Computed values

Br-passivated Si(001)-(2×1), neutral S atom on Si's site, 2.36 nm² cell
functional: rev-vdW-DF2//r2SCAN+rVV10
remark: r2SCAN+rVV10 missed its lab check
energy of the atom in the third layer between the dimer rows relative to the ninth layer: 0.13 eV
E_seg, 9th → 4th layer, between dimer rows (negative if favorable): 0.02 eV
ΔE_seg (L9 → L4, sub-dimer-row site), <0 favourable: -0.10 eV
E_seg(9→6), negative = favourable: 0.00 eV
ΔE_seg (ninth layer to top layer, Br of that site removed as ½ Br₂), negative if favourable: 0.03 eV